formula & space group & method & share of polar phonons in the pure crystal's scattering of holes at 900 K [%] & ratio of the best axis's peak power factor with holes at 900 K by AMSET to the worst axis's at that doping & peak power factor with holes at 900 K by AMSET along the best axis [μW/(cm K²)] & conductivity with 10¹⁹ holes per cm³ at 900 K by AMSET [S/cm] & mobility with 10¹⁹ holes per cm³ at 900 K by AMSET [cm²/(V s)] \\
\hline
Ca2AsBr & R-3m & AMSET without the carriers' screening of phonons (r²SCAN's bands fitted to HSE06's, with spin-orbit coupling) & 95 & 77.6 & 7.5 & 1 & 1 \\
cubic ordered Mg$_{0.75}$Zn$_{0.25}$Se & P$\bar{4}$3m & AMSET without the carriers' screening of phonons (r²SCAN's bands fitted to HSE06's, with spin-orbit coupling) & 91 & 1.0 & 9.3 & 5 & 3 \\